Calculated properties

- Sr2CuO3 (distrontium cuprate) in Immm, no. 71: DFT-HSE06 N(E) within ~0.4 eV of E_F 0.098 states/eV per atom
- PdIrTi6 in Pm-3, no. 200, neutral V_Pd defect, supercell of 32 atoms: OFR2 N(E) within ~0.4 eV of E_F 1.427 states/eV per atom
- PtNiAl3 in P3m1: MS2 N(E) within ~0.4 eV of E_F 0.230 states/eV per atom
- Mg2In3MnS8 in R-3m: DFT (LDA) N(E) within ~0.4 eV of E_F 0.203 states/eV per atom, near-E_F spin polarization 43.28 %, highest spin moment of any atom 3.648 Bohr magnetons